At the r2SCAN+rVV10 level, silanol-terminated alpha-cristobalite SiO2 (101) surface (4.9 single OH/nm²) after a HCl uptake of 4.9 molecules/nm² (1.63 nm² cell) shows an E_VBM − E_vac of the slab of -7.96 eV and a lowest empty electronic level of the slab, measured from vacuum of -2.26 eV. At the r2SCAN+rVV10 level, the etch step (*Si)(*SiH)SiCl2 + HCl(g) → (*SiH)SiCl3 + *SiH (HCl breaking the Si-Si back bond; once the site has reacted with 1 HCl) on H-terminated Si(110) (one H per surface Si atom) (1.25 nm² cell) (remark: its k-points omit Γ, so the gap may be too wide) shows a vacuum-referenced highest occupied eigenvalue of the slab prior to the step of -5.55 eV and a lowest unoccupied level of the slab relative to the vacuum level before reaction of -3.52 eV. According to r2SCAN+rVV10, the etch step (*N)2HfF2 + HF(g) → (*N)HfF3 + *NH (HF breaking the Hf-N back bond; once the site has reacted with 1 HF; Hf in place of the reacting Si atom; the site also has a dative bond to *NH; the site also has a dative bond to *NH2) on β-Si3N4(0001) slab capped with 6.0 NH2/nm² and 6.0 NH/nm² (1.50 nm² cell) has a vacuum-referenced highest occupied eigenvalue of the slab prior to the step of -4.73 eV and a lowest unoccupied level of the slab relative to the vacuum level before reaction of -0.75 eV. At the r2SCAN+rVV10 level, the initially bare monoclinic HfO2 (-111) surface after exchanging 3.1 O nm⁻² for 2 Cl apiece (1.31 nm² cell) shows an E_VBM − E_vac of the slab of -7.59 eV and a lowest empty electronic level of the slab, measured from vacuum of -3.72 eV.